- La2NiGaO6 [P21/c], start: HSE06: G0W0@HSE06 HSE06+G0W0 band gap 1.91 eV, spin-conserving Eg^dir (G0W0/HSE06) 2.14 eV, energy separation between spin-up and spin-down conduction band minima from one-shot GW on HSE06 0.18 eV, valence band edge spin splitting (HSE06+G0W0) 1.24 eV
- BiFeO4 [P2/c], start: HSE06: G0W0@HSE06 HSE06+G0W0 band gap 1.74 eV, spin-conserving Eg^dir (G0W0/HSE06) 1.74 eV, energy separation between spin-up and spin-down conduction band minima from one-shot GW on HSE06 0.00 eV, valence band edge spin splitting (HSE06+G0W0) 0.00 eV
- Ce₂O₄Sr [#166], start: HSE06: G0W0@HSE06 HSE06+G0W0 band gap 2.31 eV, spin-conserving Eg^dir (G0W0/HSE06) 2.35 eV, energy separation between spin-up and spin-down conduction band minima from one-shot GW on HSE06 0.00 eV, valence band edge spin splitting (HSE06+G0W0) 0.00 eV
- TcB6O12 [P-1], start: HSE06: G0W0@HSE06 HSE06+G0W0 band gap 2.38 eV, spin-conserving Eg^dir (G0W0/HSE06) 2.39 eV, energy separation between spin-up and spin-down conduction band minima from one-shot GW on HSE06 0.36 eV, valence band edge spin splitting (HSE06+G0W0) 1.28 eV